DFT results

r2SCAN gives the (010) surface of In4AlGaAs6 in Cm (6.3 Å film) an ionization potential (IP) of 5.1 eV.
LDA gives a neutral Na vacancy in NaBi in P4/mmm (32-atom cell, Bi-rich) (remark: doubtful: it includes the strain energy of another functional's geometry) a ΔEf of 0.6 eV.